aqueous etch step in which OH⁻ breaks the Si-O bond of the Hf-silicate cluster SiF3-OHf(OH)3, 3 additional explicit water molecules, 1 M etchant, associative mechanism / LC-ωPBE-D3(BJ)/SMD//B3LYP-D4 (remark: this method missed its lab check; includes the metal's uptake of water; the metal may hold too few waters; forms with a further bridge, which can be much lower, were left out) / Gibbs free energy of the reactant complex relative to the separated reactants at 25 °C -81.7 kJ/mol / ΔG at 25 °C from the separated reactants to the first transition state (Si–O bond formation with hydrogen transfer) -63.0 kJ/mol / Gibbs free energy of the first intermediate (adduct) relative to the separated reactants at 25 °C -99.4 kJ/mol / ΔG‡ of TS2 (2 H transfers) measured from the separated reactants at 25 °C -59.6 kJ/mol / second-intermediate free energy referenced to the free reactants (adduct, 25 °C) -81.4 kJ/mol / Gibbs energy at 25 °C of the third activated complex (formation of the Si–O bond and transfer of hydrogen) taking the separated reactants as zero -60.2 kJ/mol
the aqueous cleavage of the Zr-O bond of Zr(OH)3-OZr(OH)3 (a cluster model of ZrO2) by OH⁻, 6 further explicit waters, etchant at 1 mol/L, hydrolysis / r²SCAN-D4/SMD//B3LYP-D4 (remark: this method missed its lab check; includes the metal's uptake of water; the metal may hold too few waters; forms with a further bridge, which can be much lower, were left out) / Gibbs free energy of the reactant complex relative to the separated reactants at 25 °C -120.6 kJ/mol / ΔG‡ (Zr–O cleavage, 25 °C, vs. separated reactants) -79.1 kJ/mol / ΔG of the product complex vs. separated reactants (25 °C) -104.3 kJ/mol